DFT results

formula & space group & case & measured & functional & remark & result \\
\hline
Ta$_{14}$S$_{29}$ & P1 & - & - & r2SCAN+rVV10 & - & formation energy per atom -1.1 eV/atom \\
Cu8RuV7O32 & Cmm2 & - & - & r2SCAN+U+rVV10 & the magnetic order is undecided & largest atomic magnetic moment 0.44 μB; μ_0M_s 0.07 T; lowest energy among non-FM spin configurations, referenced to FM 0.0 meV per magnetic atom \\
NaNb$_{9}$W$_{4}$Se$_{2}$ & P4/mmm & - & - & r2SCAN meta-GGA & - & K$_{0}$ 141 GPa \\
Li$_{3}$Nb$_{2}$WO$_{6}$ & P$\bar{1}$ & (001)-oriented surface & - & r2SCAN meta-GGA & may be polar & E$_{surf}$ 1.2 J/m² \\
Ta$_{2}$NbCo$_{3}$Si$_{3}$ & Pnma & (011)-oriented surface, ISPIN = 1 & - & r2SCAN meta-GGA & - & E$_{vac}$ − E$_{F}$ 4.5 eV \\
Sc6Ge7Br & Cmcm & - & - & r2SCAN+rVV10 & - & V/N 19 Å³/atom \\
Ho$_{4}$GaSbS$_{9}$ & Aea2 & - & density 5.874 g/cm³ (orthorhombic, calculated from X-ray cell) & HSE06 hybrid DFT & - & calculated density 5.83 g/cm^3; decomposition energy (negative if stable) 2 meV per atom \\
half-Heusler HfPtSn & - & (111)-oriented surface & - & r2SCAN meta-GGA & - & E$_{surf}$ 1.8 J/m² \\
Ca$_{9}$Si$_{4}$O$_{16}$(O$_{2}$) & P2$_{1}$/c & - & - & HSE06 hybrid DFT & - & computed E$_{g}$^dir 4.68 eV; calculated density 2.95 g/cm^3; decomposition energy (negative if stable) 34 meV per atom \\
Ca$_{4}$Ga$_{7}$AlO$_{16}$ & P2$_{1}$ & - & - & HSE06 hybrid DFT & - & computed electronic band gap 5.0 eV \\
Y$_{2}$MgSe$_{4}$ spinel & - & (111)-oriented surface & - & r2SCAN meta-GGA & - & E$_{surf}$ 0.7 J/m² \\
PtTe$_{3}$ & P$\bar{3}$m1 & - & - & r2SCAN+rVV10 & - & rigidity modulus 26 GPa; Young's modulus of elasticity 67 GPa \\